DFT results

According to transition-state theory on HSE06-D3(BJ)//r2SCAN+rVV10, the reaction O-H* + Hf(MeCp)2Me(OMe) → O-Hf(MeCp)2Me* + MeOH (Hf(MeCp)2Me(OMe) = methoxo(methyl)bis(methylcyclopentadienyl)hafnium) on dried amorphous SiO2 with 1.4 × 10¹⁴ free OH/cm² and strained, exposed surface Si (cell footprint 1.45 nm², gas pressure set to 10 Pa) (remark: r2SCAN+rVV10 missed its lab check on sticking probabilities; one patch of a glass that a learned potential made; the slab has a lower form; with estimated vibrations) has a base-10 logarithm of the per-site net rate in s⁻¹ at 150 °C, assuming no competing reactions of -3.7, a base-10 logarithm of the per-site net rate in s⁻¹ at 250 °C, assuming no competing reactions of -0.6, a base-10 logarithm of the per-site net rate in s⁻¹ at 350 °C, assuming no competing reactions of 0.4 and a base-10 logarithm of the per-site net rate in s⁻¹ at 450 °C, assuming no competing reactions of -0.3.
According to transition-state theory on HSE06-D3(BJ)//r2SCAN+rVV10, the reaction Ru(dmbd)(CO)3 → RuC9H10O3* (in which its C bonds to the surface's O; Ru(dmbd)(CO)3 = tricarbonyl(2,3-dimethylbutadiene)ruthenium) on bare amorphous Al2O3 (1.11 nm² cell, gas at 10 Pa) (remark: r2SCAN+rVV10 missed its lab check on sticking probabilities; one patch of a glass that a learned potential made; the product can fall back, so it assumes a further step that takes 1 s) has a base-10 logarithm of the per-site net rate in s⁻¹ at 150 °C, assuming no competing reactions of 1.4, a base-10 logarithm of the per-site net rate in s⁻¹ at 250 °C, assuming no competing reactions of -2.0, a base-10 logarithm of the per-site net rate in s⁻¹ at 350 °C, assuming no competing reactions of -4.2 and a base-10 logarithm of the per-site net rate in s⁻¹ at 450 °C, assuming no competing reactions of -5.8.
According to transition-state theory on optB88-vdW//r2SCAN+rVV10, the reaction C8H17S* + H* → OctSH at a full inhibitor layer of 1-octanethiol (bound by OctSH + OH* → C8H17S* + H2O; 4.2 per nm²) on amorphous HfO2 film surface with an areal OH density of 6.7/nm² (supercell area of 1.19 nm²) (remark: r2SCAN+rVV10 missed its lab check on layers' densities and losses; one patch of a glass that a learned potential made; the loss may only thin the layer) has a base-10 logarithm of the per-site net rate in s⁻¹ at 150 °C, assuming no competing reactions of -1.4, a base-10 logarithm of the per-site net rate in s⁻¹ at 250 °C, assuming no competing reactions of 2.7, a base-10 logarithm of the per-site net rate in s⁻¹ at 350 °C, assuming no competing reactions of 5.5 and a base-10 logarithm of the per-site net rate in s⁻¹ at 450 °C, assuming no competing reactions of 7.5.
At the transition-state theory on optB88-vdW//r2SCAN+rVV10 level, the reaction C4H7O* → C3H7* + CO* at a full inhibitor layer of butanoic acid (bound by nPrCOOH → C4H7O* + O* + ½ H2; 3.9 per nm²) on bare Mo(110) (1.54 nm² cell) (remark: r2SCAN+rVV10 missed its lab check on layers' densities and losses; faster ways of decomposing weren't searched; the product can fall back, so it assumes a further step that takes 1 s; the products may lie far above their lowest places; with estimated vibrations) shows a base-10 logarithm of the per-site net rate in s⁻¹ at 150 °C, assuming no competing reactions of -15.2, a base-10 logarithm of the per-site net rate in s⁻¹ at 250 °C, assuming no competing reactions of -12.4, a base-10 logarithm of the per-site net rate in s⁻¹ at 350 °C, assuming no competing reactions of -10.4 and a base-10 logarithm of the per-site net rate in s⁻¹ at 450 °C, assuming no competing reactions of -9.0.